First-principles data

- foordite Nb2SnO6: r2SCAN+rVV10 computed smallest direct gap 1.988 eV
- CdGeAl2O5 in P3m1, no. 156: LDA computed band gap 1.32 eV
- rock-salt YN in Fm-3m, -1.5% biaxial strain in the (111) plane, other dimensions held: RS-DDH computed band gap 0.77 eV; vs experiment: unstrained YN (Fm-3m): band gap = 1.5 eV
- SnY3Mg2 in P-3m1, no. 164: PET-OMat-S (machine-learned potential) lowest optical phonon at the zone centre (negative if imaginary) 74.91 cm⁻¹
- Pd3Ba2As3 in Immm, no. 71: PET-OMat-S (machine-learned potential) lowest optical phonon at the zone centre (negative if imaginary) -43.42 cm⁻¹
- PtPdSe4 in Pca2_1, no. 29: PBEsol formation energy -0.27 eV per atom
- Ni4Co in Immm, no. 71: PET-OMat-S (machine-learned potential) bulk modulus 198 GPa
- TlAg2KSe2 in P-3m1, no. 164: GAM formation energy -0.40 eV per atom
- MgPb3S4 in Pmm2, no. 25: PBEsol volume 24.4 Å³ per atom
- AlAg2PbSe4 in I222, no. 23: r²SCAN density of states within about 0.2 eV of the Fermi level 0.304 states/eV per atom
- Sn4K2SeS7 in P1, no. 1, ε_biax = +1% in the (010) plane: HSE06 lattice constant a 6.397 Å, lattice constant b 7.290 Å, lattice constant c 9.928 Å, density 3.239 g/cm³, mean distance to the nearest neighbour 2.521 Å, shortest distance from K to its first shell of neighbours 3.254 Å
- TaNbRu2Ir4 in Pmm2: PBEsol volume 14.5 Å³ per atom
- Mg2Hg4SSe5 in P3m1: PBEsol reflectance at 589 nm 27.20 %, refractive index at 589 nm 3.004, extinction coefficient at 589 nm 0.688, refractive index at 193 nm 2.020, extinction coefficient at 193 nm 1.973
- NaCs3Te4 in Immm, no. 71: MS2 computed smallest direct gap 1.123 eV
- AlCrF6 in P4/mmm, no. 123, uud state: WC magnetic moment 0.12 μB per atom
- PtCo5WTi in Pmm2, no. 25: PBEsol density of states within about 0.2 eV of the Fermi level 0.891 states/eV per atom, shear modulus (Hill average) 157.6 GPa, Young's modulus (Hill average) 396.7 GPa, Poisson's ratio (Hill average) 0.259, longitudinal speed of sound in a polycrystal 6.160 km/s, transverse speed of sound in a polycrystal 3.515 km/s
- Cu4PdSr in P-6m2, no. 187: GAM volume 17.9 Å³ per atom
- MoW3O12 in Cm, no. 8: PET-OMAD-S (machine-learned potential) (remark: without LO-TO splitting) highest zone-center phonon 1020 cm⁻¹
- Pt2Ge2TeSe in P2_1, no. 4, +2% [010] uniaxial strain, lateral dimensions fixed: evGW0@r2SCAN computed band gap 0.73 eV
- TlKGe2H6 in Pm, no. 6: vdW-DF3-opt2 formation energy 0.00 eV per atom
- CoIr3 in I4/mmm: r²SCAN density of states within about 0.2 eV of the Fermi level 0.747 states/eV per atom, mean Fermi velocity 4.827 10⁵ m/s, spin polarisation near the Fermi level -16.35 %, largest spin moment on one atom 2.064 μB
- PtSn2VS8 in P2/m, no. 10: HSE03 (remark: doubtful: the run may have ended in a false, metastable or unconverged electronic or spin state) magnetic moment 0.09 μB per atom
- PtAgF6 in R-3: LDA volume 12.4 Å³ per atom
- Hg2Mn2SeTe3 in P3m1, no. 156: r²SCAN magnetic moment 1.25 μB per atom